Simulation summary

| Formula | Symmetry | System | Theory | Remark | Result |
|---|---|---|---|---|---|
| ordered Zn0.5Cd0.5O | No. 123 | +3.6% uniaxial strain along [001], other dimensions held | LDA | - | electronic density of states near the Fermi level (within about 0.2 eV) 0.087 states/eV per atom |
| MgCdHg2Te4 | No. 8 | - | PBEsol+D3 | doubtful: the gap is so narrow that the bands may be crossed or inverted | theoretical smallest direct gap 0.089 eV |
| ordered ZnSe0.5Te0.5 | No. 156 | - | GGA-PBEsol | - | formation energy -0.5 eV/atom |
| BSi2As | No. 122 | +1% biaxial strain in the (100) plane, other dimensions held | Hartree-Fock | - | theoretical VBM–CBM gap 6.1 eV |
| FrCsAt2 | P4/mmm | - | SCAN+rVV10 | - | volume per atom 51 Å³/atom |
| C2CdN2S2 | No. 14 | - | HSE06+D3(BJ) | without LO-TO splitting | maximum zone-center phonon frequency (no LO-TO splitting) 2236 1/cm |
| Ca4Zn3HgAs4 | No. 1 | - | HISS | - | electron effective mass 0.33 m0 |
| Y2ScNiCu2Al3 | No. 38 | - | GGA-PBEsol | - | softest optical mode frequency at q = 0 (negative if unstable) 113.7 1/cm; λep 0.440; electron MFP at 300 K 3.781 nm |
| MgCdZn2TeSe3 | Cm | - | GGA-PBEsol | - | theoretical VBM–CBM gap 1.1 eV |
| Mg2ZnCdPt2O8 | No. 44 | - | AM05 | - | electron effective mass 0.48 m0 |
| Mo2RhAl | No. 47 | - | PET-OMAD-S (machine-learned potential) | - | formation energy -0.2 eV/atom |
| Cu4SnSb | R-3m | - | GGA-PBEsol | without LO-TO splitting | maximum zone-center phonon frequency (no LO-TO splitting) 234 1/cm |